Task: estimate the r²SCAN result for the barium magnesium silicide BaMg₅Si₃ (Cmcm, orthorhombic).
Answer: mean Bader charge (Ba) 1.31 e, mean Bader charge (Mg) 1.52 e and mean Bader charge (Si) -2.96 e

Q: What does r²SCAN give for the lanthanum zinc silicide La₆Zn₅Si (Cmmm, orthorhombic)?
A: The elastic constant (C11) is 91.3 GPa, the elastic constant (C12) is 25.6 GPa, the elastic constant (C13) is 40.8 GPa, the elastic constant (C22) is 88.4 GPa, the elastic constant (C23) is 38.3 GPa and the elastic constant (C33) is 76.8 GPa.

Q: What does r²SCAN give for La2Pd5Zn12 (R-3m)?
A: The absorption of a small sphere in water (400 to 700 nm) is 22 μm²/μm³ and the absorption of a small sphere in water (700 to 1350 nm) is 3.6 μm²/μm³.

Q: What does r²SCAN give for BaSr₂RhIn intermetallic (P4/mmm, tetragonal)?
A: The mean Bader basin volume (Ba) is 41.8 Å³, the mean Bader basin volume (Sr) is 25.1 Å³, the mean Bader basin volume (Rh) is 36.4 Å³ and the mean Bader basin volume (In) is 47.6 Å³.

Q: What does r²SCAN give for YbAlPO (Pmc2₁, orthorhombic)?
A: The electrons per atom (filled shells, P 3p) is 4.0, the band centre from the valence band top (filled shells, P 3p) is -3.76 eV, the electrons per atom (filled shells, O 2p) is 5.1 and the band centre from the valence band top (filled shells, O 2p) is -7.15 eV.

Task: estimate the r2SCAN+rVV10 shifted to the HSE06 gap result for the thallium lead indium bromide TlPbInBr₆ (P-31c, trigonal).
Answer: refractive index at long wavelengths 2.05, electronic permittivity 4.19, refractive index at 589 nm 2.14, birefringence at long wavelengths 0.045, birefringence at 589 nm 0.050 and Abbe number 15

Q: What does r2SCAN+rVV10 give for the potassium zinc tin telluride K₂ZnSnTe₄ (I-42m, tetragonal)?
A: The field gradient Vzz (K) is 1.60 ×10²¹ V/m², the field gradient's asymmetry (K) is 0.19, the quadrupole coupling size (K) is 2.34 MHz, the highest NQR line (K) is 1.18 MHz, the field gradient Vzz (Zn) is -0.52 ×10²¹ V/m² and the field gradient's asymmetry (Zn) is 0.00.

Task: estimate the r2SCAN+rVV10 result for CoN₂Se₂ (C2/m, monoclinic) (remark: elastically unstable).
Answer: density 4.28 g/cm³

Q: What does r2SCAN+rVV10 shifted to the HSE06 gap give for C₁₆H₁₈N₄Na₂O₁₂V₂ (P-1, triclinic)?
A: The refractive index at 589 nm (at 32° from a) is 1.75, the refractive index at 589 nm (nearly perpendicular to the ab plane) is 1.97 and the refractive index at 589 nm (at 22° from b) is 2.81.

Q: What does r²SCAN give for SrInAl intermetallic (Pnma, orthorhombic)?
A: The formation energy is -0.44 eV/atom.

Task: estimate the r²SCAN result for SrRhAsO₆ (P312, trigonal).
Answer: Neel temperature 24 K, mean field temperature 30 K, Curie Weiss temperature 13 K, magnon bandwidth 10 meV, fastest magnon speed 2.2 km/s and slowest magnon speed 1.8 km/s

Task: estimate the r2SCAN+rVV10 result for the cesium rubidium bromide CsRb₂Br₃ (P-3m1, trigonal).
Answer: electron mass (in the ab plane) 0.38 m_e and electron mass (along c) 0.39 m_e